First-principles data

With r2SCAN meta-GGA, we obtain for the symmetric Σ17 (530)[001] tilt boundary in bcc W with N atoms at the interface (interstitial, 1.14 solute atoms per nm²) a minimum N-W internuclear distance of 2.03 angstrom, a Bader charge of the N solute of -1.62 e and an additional expansion perpendicular to the boundary plane vs. the clean boundary of 0.04 angstrom.

With r2SCAN meta-GGA, we obtain for N trapped at a vacancy of W in WC (space group P-6m2) (N next to 5 W and 1 C, host C displaced off the lattice sites) a shortest nitrogen-tungsten distance of 2.12 angstrom, a shortest nitrogen-carbon distance of 2.75 angstrom, a d(N–V_C) with the vacancy at the nearest ideal C site of 0.11 angstrom and a shortest N–V_W distance of 2.3 angstrom.